Calculated properties

r²SCAN run on germanium (Fd-3m), periodically ordered alloy containing 1 C_Ge per 16 Ge lattice sites, neutral Ge15C supercell, space group F-43m, uniaxial tension along [111], all other stress components relaxed finished: true tensile stress (at 15% tensile strain) = 11.6 GPa, true tensile stress (at 17.5% tensile strain) = 11.6 GPa, true tensile stress (at 20% tensile strain) = 11.3 GPa
r²SCAN run on ruthenium metal (P63/mmc), periodically ordered alloy containing 1 Mo_Ru per 16 Ru lattice sites, neutral Ru15Mo supercell, space group P-6m2, uniaxial tension along [0001], all other stress components relaxed finished: true tensile stress (at 1% tensile strain) = 5.75 GPa, true tensile stress (at 2.5% tensile strain) = 13.8 GPa, true tensile stress (at 5% tensile strain) = 25.6 GPa, true tensile stress (at 7.5% tensile strain) = 35.5 GPa, true tensile stress (at 8.8% tensile strain) = 39.6 GPa, true tensile stress (at 10% tensile strain) = 43.2 GPa
RPBE run on silicon dioxide (P42/mnm), rutile-type, pulled along [001] with all other stress components at zero finished: true tensile stress (at 1% tensile strain) = 5.35 GPa, true tensile stress (at 2.5% tensile strain) = 12.7 GPa, true tensile stress (at 5% tensile strain) = 23.3 GPa, true tensile stress (at 7.5% tensile strain) = 32.1 GPa, true tensile stress (at 10% tensile strain) = 39.2 GPa, true tensile stress (at 12.5% tensile strain) = 44.7 GPa
GGA-PBEsol run on cobalt aluminide (Pm-3m), stretched along [100] with all other stress components relaxed to a constant 4 GPa hydrostatic pressure, stress and strain in excess of their hydrostatic values (remark: past the first instability in r2SCAN) finished: true tensile stress (at 42.5% tensile strain) = 40.8 GPa, true tensile stress (at 45% tensile strain) = 43.1 GPa, true tensile stress (at 47.5% tensile strain) = 45.0 GPa, true tensile stress (at 50% tensile strain) = 46.7 GPa, true tensile stress (at 52.5% tensile strain) = 48.0 GPa, true tensile stress (at 55% tensile strain) = 49.1 GPa
r²SCAN run on tin (I41/amd), white-tin structure type, loaded in tension along [001], other stresses relaxed finished: true tensile stress (at 1% tensile strain) = 0.70 GPa, true tensile stress (at 2.5% tensile strain) = 1.56 GPa
r²SCAN run on SiC (P63mc), wurtzite structure, in tension along [10-10], other stresses relaxed finished: true tensile stress (at 15% tensile strain) = 53.7 GPa, true tensile stress (at 17.5% tensile strain) = 55.4 GPa, true tensile stress (at 20% tensile strain) = 54.0 GPa
GGA-PBEsol run on niobium mononitride (Fm-3m), tensile loading in the [221] direction, uniaxial stress state (remark: in r2SCAN the structure is unstable, or nearly so, even before it's strained) finished: true tensile stress (at 12.5% tensile strain) = 18.7 GPa, true tensile stress (at 15% tensile strain) = 25.1 GPa, true tensile stress (at 17.5% tensile strain) = 32.2 GPa, true tensile stress (at 20% tensile strain) = 38.9 GPa, true tensile stress (at 22.5% tensile strain) = 44.9 GPa, true tensile stress (at 25% tensile strain) = 49.9 GPa
RPBE run on titania (I41/amd), anatase structure, uniaxial tension along [100], all other stress components relaxed finished: true tensile stress (at 1% tensile strain) = 1.74 GPa, true tensile stress (at 2.5% tensile strain) = 4.27 GPa